At the MACE-MPA-0 (machine-learned potential) level, orthorhombic NbTaHfC2 (Imm2, #44) (biaxial ε∥ = +1%, (001) plane) shows a frequency of the lowest Γ-point optical mode (negative values denote imaginary frequencies) of 106.3 cm-1. At the r²SCAN level, rock-salt CaO (Fm-3m) (+1.5% uniaxial strain along [110]) shows a theoretical band gap Eg of 4.14 eV. In the lab, unstrained CaO (Fm-3m) shows a band gap of 7.0 eV.